When Rb2TeSe2 (Imm2) is calculated with r2SCAN+rVV10, the electron band mass is 0.31 m_0.
When Rb₂Mn(SeO₄)₂·6H₂O (P2₁/c, monoclinic) is calculated with r2SCAN+U, the electron band mass is 0.60 m_0.
When Cd₂TeO₅ (C2/c, monoclinic) is calculated with r²SCAN, the electron band mass is 0.23 m_0.
When Rb2Ni2PtS4 (Fmmm) is calculated with r²SCAN, the electron band mass is 1.70 m_0.
When Rh₂CaSr₇O₁₂ (R32, rhombohedral) is calculated with r²SCAN, the electron band mass is 6.10 m_0.
When Ga₂Mg₃Cl₈ (C2/m, monoclinic) is calculated with r2SCAN+rVV10, the electron band mass is 2.00 m_0.
We ran r²SCAN on PtNaRbH₆ (P312, trigonal) and found that its electron band mass is 0.97 m_0.
When C₃H₁₂GaP (P2₁/m, monoclinic) is calculated with r2SCAN+rVV10, the electron band mass is 0.72 m_0.
We ran r2SCAN+rVV10 on NaTlTcCl6 (P-31c) and found that its electron band mass is 8.40 m_0.
When MoZnF₆ (P3̄1c, trigonal) is calculated with r2SCAN+U, the electron band mass is 12.00 m_0.
When AgLaSe₂ (Pm, monoclinic) is calculated with r2SCAN+rVV10, the electron band mass is 0.42 m_0.
When PaNiLiSe₃ (P2₁/m, monoclinic) is calculated with r²SCAN, the electron band mass is 17.00 m_0.
We ran r²SCAN on Ti₄Nd₂Ba₆O₁₇ (P6₃/mmc, hexagonal) and found that its electron band mass is 5.30 m_0.
When Cu₂BaS₂ (P3̄m1, trigonal) is calculated with r²SCAN, the electron band mass is 0.58 m_0.
We ran r²SCAN on TaNpO₅ (C2/c, monoclinic) and found that its electron band mass is 3.80 m_0.
When TiZr₂S₆ (C2/m, monoclinic) is calculated with r2SCAN+rVV10, the electron band mass is 0.93 m_0.